Relaxed structures from a DFT study of the reaction AlI* → Al* + I* on Al/Rh-terminated RhAl(110) precovered with 7.9 P per nm²

They can include metastable forms and reference structures, such as a clean host or a free molecule. Learned potentials proposed many of the starting structures, and made any amorphous part.

A slab (Al32P8Rh32), relaxed in rev-vdW-DF2 with the first 32 atoms held:
72
Lattice="10.3569 0 0 -3.4523 9.7646 0 0 0 25" pbc="T T F"
Rh 0.863 1.221 6
Al 3.452 1.221 6
Rh 6.042 1.221 6
Al 8.631 1.221 6
Al 0 3.662 6
Rh 2.589 3.662 6
Al 5.178 3.662 6
Rh 7.768 3.662 6
Rh -0.863 6.103 6
Al 1.726 6.103 6
Rh 4.315 6.103 6
Al 6.905 6.103 6
Al -1.726 8.544 6
Rh 0.863 8.544 6
Al 3.452 8.544 6
Rh 6.042 8.544 6
Al 0 0 8.114
Rh 2.589 0 8.114
Al 5.178 0 8.114
Rh 7.768 0 8.114
Rh -0.863 2.441 8.114
Al 1.726 2.441 8.114
Rh 4.315 2.441 8.114
Al 6.905 2.441 8.114
Al -1.726 4.882 8.114
Rh 0.863 4.882 8.114
Al 3.452 4.882 8.114
Rh 6.042 4.882 8.114
Rh -2.589 7.324 8.114
Al 0 7.324 8.114
Rh 2.589 7.324 8.114
Al 5.179 7.324 8.114
Rh 0.863 1.221 10.19
Rh 6.042 1.221 10.213
Al -0.004 3.665 10.235
Rh 2.589 3.662 10.19
Al 5.182 3.659 10.235
Rh 7.768 3.662 10.214
Rh -0.864 6.103 10.213
Rh 4.315 6.103 10.19
Al -1.722 8.542 10.235
Rh 0.863 8.544 10.213
Al 3.448 8.547 10.235
Rh 6.041 8.544 10.19
Al 3.461 1.215 10.255
Al 8.622 1.227 10.255
Al 1.717 6.109 10.255
Al 6.913 6.097 10.255
Al 10.319 0.027 12.31
Al 1.764 2.415 12.309
Rh -0.872 2.497 12.319
Rh 4.371 2.451 12.319
Rh 6.052 4.828 12.319
Rh 0.808 4.874 12.318
Al 3.414 4.91 12.309
Rh -2.535 7.334 12.318
Al 5.217 7.297 12.309
Rh 2.58 7.379 12.319
Rh -0.854 9.711 12.319
Rh 4.26 9.756 12.319
Al 5.149 0.021 12.458
Al 6.934 2.421 12.457
Al 8.602 4.904 12.458
Al 0.029 7.303 12.457
P 1.55 0.299 14.434
P 0.178 2.143 14.433
P 3.688 3.324 14.432
P 1.491 4.002 14.432
P 5.002 5.182 14.433
P 3.63 7.026 14.432
P 7.14 8.206 14.433
P 4.943 8.885 14.433
